| formula | space group | system | functional | computed lowest direct band-gap energy E_dir [eV] |
|---|---|---|---|---|
| BaB2ZrO6 | R-3 | (0001)-plane biaxial strain: -1% | HSE06@PBE | 6.679 |
| ZrSiO4 | P2/c | at 3 GPa | PBE0@PBE | 6.598 |